Computed values

Crystal & Space group & Theory & Result \\
\hline
SrB$_2$O$_6$H$_4$ & C2/c & r2SCAN & 1s orbital population per H atom (occupied states) 0.4; occupied H 1s band center relative to the valence band maximum -5.84 eV; 2p orbital population per B atom (occupied states) 1.1; occupied B 2p band center relative to the valence band maximum -5.09 eV; 2p orbital population per O atom (occupied states) 5.0; occupied O 2p band center relative to the valence band maximum -2.69 eV \\
cesium neodymium niobium oxide (CsNdNb$_2$O$_7$) & P4/mmm & r2SCAN & 2p orbital population per O atom (occupied states) 4.9; occupied O 2p band center relative to the valence band maximum -2.52 eV \\
monoclinic FeAsO$_4$ & P2$_1$/c & r2SCAN+U & 3d orbital population per Fe atom (occupied states) 5.6; occupied Fe 3d band center relative to the valence band maximum -5.37 eV; 4s orbital population per As atom (occupied states) 0.5; occupied As 4s band center relative to the valence band maximum -8.83 eV; 4p orbital population per As atom (occupied states) 1.1; occupied As 4p band center relative to the valence band maximum -4.81 eV \\
Al$_2$MnI$_2$Br$_6$ & C2/m & r2SCAN+U+rVV10 & 3d orbital population per Mn atom (occupied states) 5.2; occupied Mn 3d band center relative to the valence band maximum -3.58 eV; 3p orbital population per Al atom (occupied states) 1.6; 5p orbital population per I atom (occupied states) 5.3; occupied I 5p band center relative to the valence band maximum -0.76 eV; 4p orbital population per Br atom (occupied states) 5.4 \\
ThIrIn5 & P4/mmm & r2SCAN & 6d orbital population per Th atom (occupied states) 3.1; band center ε_6d − E$_F$ of occupied Th states -2.73 eV; 5f orbital population per Th atom (occupied states) 0.5; band center ε_5f − E$_F$ of occupied Th states -1.07 eV; 5d orbital population per Ir atom (occupied states) 8.1; band center ε_5d − E$_F$ of occupied Ir states -2.67 eV \\
bismuth niobium oxide (BiNb$_3$O$_9$) & P2$_1$/m & r2SCAN & 6s orbital population per Bi atom (occupied states) 1.8; occupied Bi 6s band center relative to the valence band maximum -7.92 eV; 6p orbital population per Bi atom (occupied states) 1.1; occupied Bi 6p band center relative to the valence band maximum -3.85 eV; 4d orbital population per Nb atom (occupied states) 2.5; occupied Nb 4d band center relative to the valence band maximum -3.88 eV \\
C$_{14}$H$_{14}$CuN$_2$O$_6$ & P$\bar{1}$ & r2SCAN+rVV10 & 2p orbital population per N atom (occupied states) 3.4; occupied N 2p band center relative to the valence band maximum -5.63 eV; 1s orbital population per H atom (occupied states) 0.6; occupied H 1s band center relative to the valence band maximum -6.58 eV; 3d orbital population per Cu atom (occupied states) 9.3; occupied Cu 3d band center relative to the valence band maximum -2.40 eV \\
panichiite (N$_2$H$_8$SnCl$_6$) & - & r2SCAN+rVV10 & 2p orbital population per N atom (occupied states) 4.2; occupied N 2p band center relative to the valence band maximum -7.59 eV; 1s orbital population per H atom (occupied states) 0.4; occupied H 1s band center relative to the valence band maximum -7.59 eV; 5s orbital population per Sn atom (occupied states) 1.1; occupied Sn 5s band center relative to the valence band maximum -7.88 eV \\
lithium americium arsenide (Li$_3$AmAs$_2$) & P$\bar{3}$m1 & r2SCAN & 6d orbital population per Am atom (occupied states) 2.1; 5f orbital population per Am atom (occupied states) 6.6; band center ε_5f − E$_F$ of occupied Am states -0.59 eV; 4s orbital population per As atom (occupied states) 1.5; band center ε_4s − E$_F$ of occupied As states -10.04 eV; 4p orbital population per As atom (occupied states) 4.2 \\
HfZrBi intermetallic & Pnma & r2SCAN & 5d orbital population per Hf atom (occupied states) 3.2; band center ε_5d − E$_F$ of occupied Hf states -1.58 eV; 4d orbital population per Zr atom (occupied states) 3.2; band center ε_4d − E$_F$ of occupied Zr states -1.58 eV; 6s orbital population per Bi atom (occupied states) 1.5; band center ε_6s − E$_F$ of occupied Bi states -11.79 eV \\
chromium rhodium nitride (Cr$_2$RhN) & R3m & r2SCAN & 3d orbital population per Cr atom (occupied states) 4.7; band center ε_3d − E$_F$ of occupied Cr states -2.60 eV; 4d orbital population per Rh atom (occupied states) 8.2; band center ε_4d − E$_F$ of occupied Rh states -2.94 eV; 2p orbital population per N atom (occupied states) 4.2; band center ε_2p − E$_F$ of occupied N states -5.71 eV \\
cesium lithium hafnium selenide (CsLiHfSe$_3$) & Cmcm & r2SCAN+rVV10 & 5p orbital population per Cs atom (occupied states) 6.0; occupied Cs 5p band center relative to the valence band maximum -8.14 eV; 5d orbital population per Hf atom (occupied states) 2.6; 4p orbital population per Se atom (occupied states) 4.9; occupied Se 4p band center relative to the valence band maximum -2.06 eV \\